r2SCAN+rVV10 predicts that the reaction Si-O + HF → Si-F + H-O of one molecule with one Si-O bond in amorphous Si4O5N2 network (one site selected for low final-state energy, d(Si–O) = 1.65 Å, ∠Si–O–Si = 91°, attacked Si with 2 O and 2 N neighbors, leaving O with 2 Si) (remark: barely checked against measurements; a learned potential made the glass; probably about 0.2 eV too low, to judge by coupled cluster on molecules; the attacked bond doesn't fully break) has a transition-state energy relative to the gas-phase molecule and pristine glass of 0.30 eV and an activation energy relative to the molecule's lowest-energy state next to the bond of 0.46 eV.
rev-vdW-DF2//r2SCAN+rVV10 predicts that the reaction N-H* + MoCl5 → N-MoCl4* + HCl at a full inhibitor layer of CF3COOH (bound by CF3COOH + NH2* → C2O2F3* + NH3; 3.4 per nm²), less one molecule per cell, on amorphous Si3N4, surface groups: 4.3 NH2/nm² + 4.3 NH/nm² (1.16 nm² supercell) (remark: not checked against measurements; its edge-sharing tetrahedra may be unusually reactive; one patch of a glass that a learned potential made; the slab has a lower form) has a saddle-point energy relative to the isolated reactants of 0.38 eV, a barrier height measured from the adsorbed state of 1.26 eV, a ΔETS = ETS(with inhibitor) − ETS(without inhibitor), best site on each surface of 1.22 eV, a reaction energy to the adsorbed products, relative to the separated reactants of 0.18 eV and an E(separated products) − E(separated reactants) of 0.17 eV.
HSE06-D3(BJ)//r2SCAN+rVV10 gives the reaction [C4H7O2]* + HfCp(NMe2)3 → NMe2* + [C4H7O2]Hf(C5H5)(NMe2)2 (HfCp(NMe2)3 = (cyclopentadienyl)tris(dimethylamido)hafnium) at a full inhibitor layer of butanoic acid (bound by nPrCOOH + OH* → C4H7O2* + H2O; 3.4 per nm²) on amorphous SiO2 film surface with an areal OH density of 4.1/nm² (1.45 nm² supercell) (remark: not checked against measurements; from a constrained structure, not a true saddle; one patch of a glass that a learned potential made; the slab has a lower form) a saddle-point energy relative to the isolated reactants of 1.45 eV and a barrier height measured from the adsorbed state of 2.35 eV.
r2SCAN+rVV10 predicts that the reaction HfCl4 → HfCl3* + Cl* at a full inhibitor layer of trimethoxy(propyl)silane (bound by Si(nPr)(OMe)3 + H* → SiC5H13O2* + CH4O; 2.5 per nm²), less one molecule per cell, on amorphous HfO2 film surface with an areal OH density of 6.7/nm² (1.19 nm² supercell) (remark: not checked against measurements; from a constrained structure, not a true saddle; one patch of a glass that a learned potential made) has a saddle-point energy relative to the isolated reactants of -1.06 eV, a barrier height measured from the adsorbed state of 0.66 eV and a ΔETS = ETS(with inhibitor) − ETS(without inhibitor), best site on each surface of 1.22 eV.
rev-vdW-DF2//r2SCAN+rVV10 predicts that the reaction [C4H10O3P]H* + Hf(NMe2)4 → [C4H10O3P]Hf(NMe2)3* + HNMe2 (Hf(NMe2)4 = tetrakis(dimethylamido)hafnium) at a full inhibitor layer of butylphosphonic acid (bound by BuPO3H2 → PC4H10O3* + ½ H2; 5.7 per nm²) on bare ruthenium(0001) (1.57 nm² supercell) (remark: not checked against measurements; a lower path may exist; from a constrained structure, not a true saddle; the reference layer relaxed to a lower form) has a saddle-point energy relative to the isolated reactants of 5.43 eV and a barrier height measured from the adsorbed state of 5.99 eV.
rev-vdW-DF2//r2SCAN+rVV10 gives the reaction triazole → C2H2N3* + H* (by N-H scission; triazole = 1,2,4-triazole) on amorphous Al2O3 film surface with an areal OH density of 7.2/nm² (1.11 nm² supercell) (remark: r2SCAN+rVV10 missed its lab check on barriers; one patch of a glass that a learned potential made; other bonds change too; the slab has a lower form) a saddle-point energy relative to the isolated reactants of -0.62 eV.
r2SCAN+rVV10 predicts that the reaction Mo(PhEt)2 → C16H19Mo* + H* (by C-H scission; Mo(PhEt)2 = bis(ethylbenzene)molybdenum) at a full inhibitor layer of butanal (bound by butanal → C4H7O* + ½ H2; 4.0 per nm²), less one molecule per cell, on bare W(110) (1.48 nm² cell) (remark: not checked against measurements) has a saddle-point energy relative to the isolated reactants of -0.33 eV, a barrier height measured from the adsorbed state of 0.78 eV, a ΔETS = ETS(with inhibitor) − ETS(without inhibitor), best site on each surface of 3.57 eV and a reaction energy to the adsorbed products, relative to the separated reactants of -1.39 eV.
optB88-vdW//r2SCAN+rVV10 gives the reaction MoO2Cl2 → MoO2Cl2* (between the inhibitors) at a full inhibitor layer of 1-hexyne (bound by BuCCH → C6H9* + ½ H2; 5.6 per nm²), less one molecule per cell, on clean TiN(100) surface (1.78 nm² supercell) (remark: not checked against measurements; the top may be a constrained point on the way into the layer) a saddle-point energy relative to the isolated reactants of -0.41 eV and a barrier height measured from the adsorbed state of 0.37 eV.
rev-vdW-DF2 on r2SCAN+rVV10 geometries predicts that the reaction Si-N + H2O → Si-OH + H-N of one molecule with one Si-N bond in amorphous SiCN:H with a hydrogen content of 39 at.% (simulation cell Si36N22C28H54) (avg. over 3 typical bond sites) (remark: barely checked against measurements; the glass is a bond-switching model; probably about 0.2 eV too low, to judge by coupled cluster on molecules; at some sites the attacked bond doesn't fully break) has a transition-state energy relative to the gas-phase molecule and pristine glass of 1.57 eV and an activation energy relative to the molecule's lowest-energy state next to the bond of 1.90 eV.
optB88-vdW//r2SCAN+rVV10 gives the reaction [C2F3O2]* + HfCp(NMe2)3 → NMe2* + [C2F3O2]Hf(C5H5)(NMe2)2* (HfCp(NMe2)3 = (cyclopentadienyl)tris(dimethylamido)hafnium) at a full inhibitor layer of CF3COOH (bound by CF3COOH → C2O2F3* + ½ H2; 6.1 per nm²) on bare Cu(111) (1.48 nm² cell) (remark: not checked against measurements; a surface atom is drawn up, over an unknown barrier; an unconfirmed saddle; its electronic state is in doubt) a saddle-point energy relative to the isolated reactants of 0.57 eV.